First-principles data

formula; symmetry; system; theory; remark; formation enthalpy [eV]
Ir4Ca3Ge4; I-43m; neutral B interstitial, vs. pure elements, 33 atoms/cell; PET-OMat-S (machine-learned potential); -; 1.05
ordered InP0.75Sb0.25; Pmm2; neutral P vacancy (site 2 of 2), vs. pure elements, 32 atoms/cell; r2SCAN+D3(BJ)-ATM; -; 2.74
Zn3CdSTe3; Pm; neutral Zn vacancy (site 3 of 3), vs. pure elements, 32 atoms/cell; r2SCAN+D3(BJ); -; 2.87
Hf2ZrS4Se2; P-3m1; neutral Zr-on-Hf antisite, 36-atom cell, from the pure elements; DFT-LDA; doubtful: it includes the strain energy of another functional's geometry; -0.04
In8IrLa2; P4/mmm; neutral In-on-La antisite, vs. pure elements, 33 atoms/cell; SOGGA; doubtful: it includes the strain energy of another functional's geometry; 3.01
PtHfS2Se2; P-3m1; neutral Hf-on-Pt antisite, vs. pure elements, 24 atoms/cell; r2SCAN-L; doubtful: it includes the strain energy of another functional's geometry; -2.50
Al6CuAgNi2; P3m1; neutral Al vacancy (next to 1 Ag, 6 Al and 4 Ni), vs. pure elements, 40 atoms/cell; DFT-LDA; doubtful: it includes the strain energy of another functional's geometry; 2.20
Co3Fe; I4/mmm; neutral Fe vacancy, 32-atom simulation cell, Co-rich chemical potentials; DFT (PBEsol); -; 2.26
Sn2SiGe3; P1; neutral Sn vacancy (next to 3 Ge and 1 Sn), vs. pure elements, 24 atoms/cell; BEEF-vdW; doubtful: it includes the strain energy of another functional's geometry; 1.26
ordered Cd0.25Zn0.75O; Pm; neutral Zn vacancy (site 1 of 6), vs. pure elements, 32 atoms/cell; r2SCAN meta-GGA; -; 6.20
ordered In0.625Ga0.375N; Pm; neutral Ga-on-In antisite (site 3 of 5), vs. pure elements, 32 atoms/cell; SCAN+rVV10; doubtful: it includes the strain energy of another functional's geometry; -0.70
CsRbHOCl; Cm; neutral Cl vacancy, 30-atom cell, from the pure elements; MACE-MPA-0 (machine-learned potential); doubtful; 3.89
SnCoSc2O6; R3; neutral O vacancy (site 2 of 2), vs. pure elements, 40 atoms/cell; r2SCAN+rVV10; -; 5.43
KCrC4H4O10; C2/m; neutral F interstitial, 40-atom cell, from the pure elements; DFT (PBEsol); -; -1.32
Ga7Fe5Sc; Cm; neutral Fe vacancy (next to 4 Fe and 6 Ga), vs. pure elements, 26 atoms/cell; r2SCAN meta-GGA; -; 1.70
NbK2FrO4; I-42m; neutral Fr vacancy, vs. pure elements, 32 atoms/cell; r2SCAN meta-GGA; -; 4.48
AuAg12In2Sn; P4mm; neutral Ag vacancy (site 8 of 8), 32-atom cell, from the pure elements; r2SCAN meta-GGA; -; 0.57
GeSi2C2Sn; P1; neutral Sn-on-Ge antisite, vs. pure elements, 24 atoms/cell; PET-OMat-S (machine-learned potential); doubtful: the cell isn't fully relaxed; 1.66
Ga6AlN3P4; R3m; neutral N-on-P antisite (site 2 of 4), 56-atom cell, from the pure elements; PBEsol+D3(BJ); doubtful: it includes the strain energy of another functional's geometry; -0.11
RhIn5; I4/mcm; neutral In vacancy (9-fold site), 24-atom cell, In-rich; DFT (PBEsol); doubtful; 0.57
Zn6TaTi2; P6/mmm; neutral Ta-on-Zn antisite, vs. pure elements, 27 atoms/cell; r2SCAN+SOC; -; 1.59
SnGe7Si4; Pm; neutral Si-on-Ge antisite (site 1 of 7), 24-atom cell, from the pure elements; SevenNet-0 (machine-learned potential); -; 0.04
SnCu2MgTe4; P-42m; neutral Cu vacancy, vs. pure elements, 32 atoms/cell; SevenNet-0 (machine-learned potential); -; 0.41
AuCu5Sn4; P1; neutral Sn vacancy (site 2 of 4), 30-atom cell, from the pure elements; DFT (PBEsol); -; -0.08